bare amorphous HfO2, reaction MoO2Cl2 → MoO2Cl* + Cl* at a full inhibitor layer of butanethiol (bound by BuSH → C4H9S* + H*; 0.8 per nm²), 1.19 nm² cell / HSE06-D3(BJ)//r2SCAN+rVV10 (remark: not checked against measurements; one patch of a glass that a learned potential made) / final-state energy with products adsorbed, relative to reactants at infinite separation: -2.60 eV
hydrogenated amorphous carbon (a-C:H) with 36% H (modelled as C96H54), one Kr atom / PBE0-D3(BJ) on r2SCAN+rVV10 geometries (remark: not checked against measurements; the glass is a bond-switching model) / activation energy for permeation, from the gas phase to the top of the easiest path through the glass (median of 5 cells): 2.69 eV / migration barrier from the lowest-energy site to the highest saddle point on the most favorable path through the glass, median across 5 simulation cells: 2.69 eV
isolated system of one neutral aluminum atom and one neutral silicon atom, pair energy minus the sum of the isolated-atom energies, lowest state found / scalar-relativistic PBE0 (remark: not checked against measurements) / interaction energy at a separation of 0.125 Å: 9377.8 eV / interaction energy at a separation of 0.15 Å: 6911.6 eV / interaction energy at a separation of 0.2 Å: 4067.0 eV / interaction energy at a separation of 0.25 Å: 2558.3 eV / interaction energy at a separation of 0.3 Å: 1703.2 eV / interaction energy at a separation of 0.35 Å: 1195.7 eV
Mo growth on Mo(110) by thermal ALD, half-cycle A: Mo(C6H6)(CO)3, half-cycle B: H2O2, doses: 10 Pa for 2 s then 100 Pa for 10 s, with 5 s purges / a mean-field microkinetic model on RPBE//rev-vdW-DF2 (worse than guessing on published processes) (remark: this model missed its lab check; the model has no sink for the precursor's carbon, so any that stays limits growth; saturation is unsure, as dense layers rebuild the surface; unlimited, CVD-like growth from an endless supply of gas, with solid Mo2C favoured) / net Mo GPC at 200 °C: 100 atoms/nm²